Simulation summary

IrSn2, (311) film, about 8 Å thick, with Ga for the outermost Sn by HSE06 => electronic DOS in a window of about ±0.2 eV centered on the Fermi energy 0.435 states/eV per atom
Ba2As (110) surface (space group Fm-3m, No. 225), 13.6 Å film by HSE06 => work function Φ 2.39 eV
KAgF6 (11-20) surface (space group R-3m, No. 166), 3.8 Å film by HSEsol => calculated VBM–CBM gap 3.77 eV
ordered KTa0.5Nb0.5O3 (space group I4mm, No. 107) by LDA => calculated VBM–CBM gap 1.78 eV [lab value: KTa0.5Nb0.5O3 (alloy): band gap 3.6 eV]
Hf6NO (space group P-31c, No. 163) by PBEsol => formation enthalpy -1.22 eV/atom
Pb6SnS7 (space group R-3, No. 148) by LDA => elastic constant C33 96.44 GPa, elastic constant C44 57.87 GPa, Voigt-Reuss-Hill Poisson ratio ν_VRH 0.258
BaIn2Sb (space group P4mm, No. 99), neutral Sb antisite on the In site, 32-atom cell, from the pure elements by PBEsol => defect formation energy 0.47 eV
Sc6SeS5 (space group C2/m), O substituting for S (site 2 of 3), 1 in 20 by r²SCAN => electronic DOS in a window of about ±0.4 eV centered on the Fermi energy 0.522 states/eV per atom